[r2SCAN+rVV10] amorphous Ta2O5 with 4.7 OH per nm², carrying the product of O-H* + Ru(tmm)(CO)3 → O-Ru(CO)3(tmm·H)*, reaction Ru(CO)3(tmm·H)* + H2 → Ru(CO)2(tmm·H)(H2)* + CO, 1.27 nm² cell (remark: one patch of a glass that a learned potential made; the slab has a lower form): Ru-H distance in the product between the atoms that were meant to bond = 2.02 Å